crystal, case, functional, remark, isotropic hyperfine constant a_iso of ¹³⁹La [MHz], anisotropic ¹³⁹La hyperfine coupling constant b (A∥ = a + 2b) [MHz]
hexagonal lanthanum oxide, "Hf_La–V_La center, charge +1, spin 1/2, about C1 symmetry, nucleus: La with 7 O at 2.27 to 2.82 Å, 2.63 Å from the atom with the most spin", PBEsol on HSE06 geometries, "a lower, rearranged state exists; the isotropic part lacks core polarization", -9.25, 0.71